Calculated properties

Crystal & Space group & System & Functional & Offset of the empty surface band minimum below the bulk CBM [eV] & Mean in-plane tensile surface stress [N/m] \\
\hline
orthorhombic MgB$_4$(101) slab & Pnma & top layer B, then Mg & r²SCAN & 0.65 & 1.0 \\
triclinic BiNiO(AsO$_4$) & P$\bar{1}$ & (001) surface plane, top layer half a plane of BiO, then half a plane of BiO and O & r2SCAN+U & 0.38 & 1.1 \\